Calculated properties

formula, space group, case, functional, remark, result
4H-SiC, -, "Au atom occupying a Si lattice site, 4H, q = -3, Si site (4 × C at 1.89–1.90 Å)", DFT-r2SCAN, such values missed their lab check, "initial-state ΔE_B(C 1s) w.r.t. perfect crystal (avg. of 3 atoms at r = 2.2 Å from defect center, lower-valued of 2 site types at this r) -2.11 eV; C 1s BE shift vs. defect-free bulk in the initial-state approximation (single atom 2.2 Å from the defect centre, higher-valued of 2 environments at this distance) -2.00 eV"
C, Fd-3m, "Be on C's site next to Sn on C's site, charge 0", DFT-r2SCAN, such values missed their lab check; one k-point can split like atoms by about 0.3 eV, "initial-state C 1s core-level binding-energy shift relative to the perfect crystal, averaged over 3 atoms 1.7 Å from the defect center -1.02 eV; initial-state ΔE_B(C 1s) w.r.t. perfect crystal (avg. of 3 atoms at r = 2.6 Å from defect center, lower-valued of 2 site types at this r) -1.58 eV; initial-state C 1s core-level binding energy shift relative to the pristine crystal, averaged over 3 atoms at 2.6 Å from the defect center (higher value of 2 inequivalent site types at that distance) 0.76 eV; initial-state C 1s core-level binding-energy shift relative to the perfect crystal, averaged over 2 atoms 3.0 Å from the defect center -0.10 eV; initial-state C 1s core-level binding-energy shift relative to the perfect crystal, averaged over 3 atoms 3.1 Å from the defect center 0.61 eV"